[MACE-MPA-0 (machine-learned potential)] K2TaVO6 (space group P4mm) (remark: without LO-TO splitting): highest zone-center phonon = 924 cm⁻¹
[SevenNet-l3i5 (machine-learned potential)] Au3TaSe3S (space group R3m) (remark: without LO-TO splitting): highest zone-center phonon = 350 cm⁻¹
[MACE-MPA-0 (machine-learned potential)] Au2InAl3 (space group Fmm2) (remark: without LO-TO splitting): highest zone-center phonon = 256 cm⁻¹
[vdW-DF-cx] LiSnBi (space group F-43m) (remark: without LO-TO splitting): highest zone-center phonon = 179 cm⁻¹
[GGA-PBEsol] 2H-metallic silver (remark: without LO-TO splitting): highest zone-center phonon = 178 cm⁻¹
[SevenNet-0 (machine-learned potential)] WCo2 (space group Fd-3m) (remark: without LO-TO splitting): highest zone-center phonon = 402 cm⁻¹
[PET-OMAD-S+D3(BJ) (machine-learned potential)] Ti2SiN4 (space group I-42d) (remark: without LO-TO splitting): highest zone-center phonon = 894 cm⁻¹
[MACE-MPA-0 (machine-learned potential)] VFe2Al (space group Fm-3m) (remark: without LO-TO splitting): highest zone-center phonon = 375 cm⁻¹